Calculated properties

Crystal & Symmetry & Functional & Volume [Å³ per atom] \\
\hline
AlCu5Co & I4mm & r²SCAN & 12 \\